DFT results

According to r²SCAN-D4//ωB97X-D3(BJ), the gas-phase reaction e + ZnCl$_2$(C$_2$H$_4$) → ZnCl(C$_2$H$_4$) + Cl⁺ + 2e (remark: not checked against measurements) has a minimum energy thermochemically required for the reaction at 0 K of 17.07 eV.
According to CCSD(T)//ωB97X-D3(BJ), the gas-phase ion-pair formation e⁻ + Te(NH2)(NEtMe) → Te(NH2)⁻ + NEtMe⁺ (rearranged) + e⁻ (remark: not checked against measurements) has a minimum energy thermochemically required for the reaction at 0 K of 5.52 eV.
At the ωB97M-V//ωB97X-D3(BJ) level, the gas-phase dissociative electron attachment e⁻ + PMe2(OSiMe3) → PMe2⁻ + OSiMe3 (remark: not checked against measurements) shows a minimum energy thermochemically required for the reaction at 0 K of 3.73 eV.
According to PBE0-D3(BJ)//ωB97X-D3(BJ), the gas-phase dissociative electron attachment e⁻ + AlF3(py) → AlF2(py)⁻ + F (py: pyridine) (remark: not checked against measurements; a ground state's spin is unsure) has a minimum energy thermochemically required for the reaction at 0 K of 5.78 eV.
According to r²SCAN-D4//ωB97X-D3(BJ), the gas-phase dissociative ionization e⁻ + TiHF2 → TiHF + F⁺ + 2 e⁻ (remark: not checked against measurements) has a minimum energy thermochemically required for the reaction at 0 K of 23.99 eV.
According to B2GP-PLYP-D3(BJ)//ωB97X-D3(BJ), the gas-phase dissociative ionization e⁻ + SiF(OSiH3) → Si(OSiH3) + F⁺ + 2 e⁻ (remark: not checked against measurements) has a minimum energy thermochemically required for the reaction at 0 K of 23.86 eV.
At the r²SCAN-D4//ωB97X-D3(BJ) level, the gas-phase ion-pair formation e⁻ + WOCl4(C2H4) → WCl4(C2H4)⁺ + O⁻ + e⁻ (remark: not checked against measurements) shows a minimum energy thermochemically required for the reaction at 0 K of 12.38 eV.
At the r²SCAN-D4//ωB97X-D3(BJ) level, the gas-phase dissociative ionization e⁻ + SiHFBr2 → SiHFBr + Br⁺ + 2 e⁻ (remark: not checked against measurements) shows a minimum energy thermochemically required for the reaction at 0 K of 15.80 eV.
According to PBE0-D3(BJ)//ωB97X-D3(BJ), the ionizing electron–Co(SiCl$_3$)(CO)$_2$ collision producing Co(CO)$_2$ + SiCl$_3$⁺ + 2e in the gas phase (remark: not checked against measurements; the double hybrid and the other functionals disagree; a ground state's spin is unsure) has a minimum energy thermochemically required for the reaction at 0 K of 10.11 eV.
At the PBE0-D3(BJ)//ωB97X-D3(BJ) level, dissociative electron ionisation of an isolated SeO$_2$(OH)$_2$ molecule into SeO$_2$(OH)⁺, neutral OH and 2 outgoing electrons (remark: not checked against measurements) shows a minimum energy thermochemically required for the reaction at 0 K of 13.12 eV.
At the B2GP-PLYP-D3(BJ)//ωB97X-D3(BJ) level, the gas-phase ion-pair formation e⁻ + Si(nPr)(OMe)2 → Si(OMe)2⁺ + nPr⁻ + e⁻ (remark: not checked against measurements) shows a minimum energy thermochemically required for the reaction at 0 K of 10.10 eV.
According to r²SCAN-D4//ωB97X-D3(BJ), the gas-phase dissociative ionization e⁻ + ZrCl3(OtBu) → ZrCl3⁺ + OtBu + 2 e⁻ (remark: not checked against measurements) has a minimum energy thermochemically required for the reaction at 0 K of 12.78 eV.
According to r²SCAN-D4//ωB97X-D3(BJ), the gas-phase dissociative electron attachment e⁻ + Mg(NH2)(NEt2) → Mg(NEt2) + NH2⁻ (remark: not checked against measurements) has a minimum energy thermochemically required for the reaction at 0 K of 2.85 eV.
At the PBE0-D3(BJ)//ωB97X-D3(BJ) level, the reaction NbO$_2$Br(g) + e⁻ → NbOBr⁺(g) + O(g) + 2e⁻ (remark: not checked against measurements) shows a minimum energy thermochemically required for the reaction at 0 K of 14.34 eV.
According to B2GP-PLYP-D3(BJ)//ωB97X-D3(BJ), the gas-phase dissociative ionization e⁻ + RhCp(chd) → Rh(chd)⁺ + Cp + 2 e⁻ (chd: 1,3-cyclohexadiene) (remark: not checked against measurements) has a minimum energy thermochemically required for the reaction at 0 K of 10.56 eV.
At the CCSD(T)//ωB97X-D3(BJ) level, the gas-phase ion-pair formation e⁻ + Ru(MeCp) → Ru⁺ + MeCp⁻ + e⁻ (remark: not checked against measurements; some of this molecule's thresholds have a large triples correction; an atom's spin-orbit lowering may be too small) shows a minimum energy thermochemically required for the reaction at 0 K of 8.96 eV.
According to B2GP-PLYP-D3(BJ)//ωB97X-D3(BJ), electron-impact ion-pair formation from gas-phase Fe(CO)$_5$ producing Fe(CO)$_4$⁻ and CO⁺ (remark: not checked against measurements; the double hybrid and the other functionals disagree; spin-contaminated) has a minimum energy thermochemically required for the reaction at 0 K of 15.32 eV.
According to r²SCAN-D4//ωB97X-D3(BJ), the gas-phase dissociative ionization e⁻ + ZnMe(CF3) → Zn(CF3)⁺ + CH3 + 2 e⁻ (remark: not checked against measurements) has a minimum energy thermochemically required for the reaction at 0 K of 11.18 eV.
According to ωB97M-V//ωB97X-D3(BJ), the gas-phase dissociative electron attachment e⁻ + MoF5(NHtBu) → MoF4(NHtBu) + F⁻ (remark: not checked against measurements) has a minimum energy thermochemically required for the reaction at 0 K of -0.27 eV.
According to PBE0-D3(BJ)//ωB97X-D3(BJ), the gas-phase dissociative electron attachment e⁻ + Ti(SiH3)(OMe)3 → Ti(OMe)3 + SiH3⁻ (remark: not checked against measurements) has a minimum energy thermochemically required for the reaction at 0 K of 0.68 eV.
At the ωB97M-V//ωB97X-D3(BJ) level, the gas-phase dissociative ionization e⁻ + Ti(SH)4 → Ti(SH)3⁺ + SH + 2 e⁻ (remark: not checked against measurements) shows a minimum energy thermochemically required for the reaction at 0 K of 10.83 eV.
At the CCSD(T)//ωB97X-D3(BJ) level, the gas-phase dissociative ionization e⁻ + CH3CHF2 → CH3CF2⁺ + H + 2 e⁻ (parent molecule: 1,1-difluoroethane) shows a minimum energy thermochemically required for the reaction at 0 K of 12.06 eV.
According to CCSD(T)//ωB97X-D3(BJ), the gas-phase dissociative ionization e⁻ + Zn(allyl)Me → ZnMe + allyl⁺ + 2 e⁻ (remark: not checked against measurements) has a minimum energy thermochemically required for the reaction at 0 K of 10.70 eV.
According to ωB97M-V//ωB97X-D3(BJ), the gas-phase dissociative electron attachment e⁻ + AlH(iPr) → Al(iPr) + H⁻ (remark: not checked against measurements) has a minimum energy thermochemically required for the reaction at 0 K of 1.12 eV.
According to ωB97M-V//ωB97X-D3(BJ), dissociative electron attachment to gas-phase POI$_2$ yielding O⁻ and PI$_2$ (remark: not checked against measurements) has a minimum energy thermochemically required for the reaction at 0 K of 3.38 eV.
According to CCSD(T)//ωB97X-D3(BJ), the gas-phase dissociative electron attachment e⁻ + WHCl2 → WHCl⁻ + Cl (remark: not checked against measurements) has a minimum energy thermochemically required for the reaction at 0 K of 3.01 eV.
At the PBE0-D3(BJ)//ωB97X-D3(BJ) level, the gas-phase dissociative ionization e⁻ + BH2(NEtMe) → BH2⁺ + NEtMe + 2 e⁻ (remark: not checked against measurements) shows a minimum energy thermochemically required for the reaction at 0 K of 13.90 eV.
According to ωB97M-V//ωB97X-D3(BJ), the gas-phase reaction e + NbF$_4$Cl → NbF$_4$ + Cl⁺ + 2e (remark: not checked against measurements) has a minimum energy thermochemically required for the reaction at 0 K of 16.51 eV.
According to ωB97M-V//ωB97X-D3(BJ), the gas-phase reaction e + NiHI → NiI + H⁺ + 2e (remark: not checked against measurements) has a minimum energy thermochemically required for the reaction at 0 K of 15.57 eV.
At the PBE0-D3(BJ)//ωB97X-D3(BJ) level, the gas-phase ion-pair formation e⁻ + Hthd → (CH3)2CC(OH)CHC(O)C(CH3)3⁺ (rearranged) + CH3⁻ + e⁻ (parent molecule: 2,2,6,6-tetramethyl-3,5-heptanedione (enol)) (remark: not checked against measurements) shows a minimum energy thermochemically required for the reaction at 0 K of 8.79 eV.
At the B2GP-PLYP-D3(BJ)//ωB97X-D3(BJ) level, the gas-phase dissociative electron attachment e⁻ + BiMe → Bi + CH3⁻ (remark: not checked against measurements) shows a minimum energy thermochemically required for the reaction at 0 K of 1.78 eV.
According to r²SCAN-D4//ωB97X-D3(BJ), the gas-phase dissociative electron attachment e⁻ + SbCl2(NHMe) → SbCl2⁻ + NHMe (remark: not checked against measurements; a ground state's spin is unsure) has a minimum energy thermochemically required for the reaction at 0 K of 0.70 eV.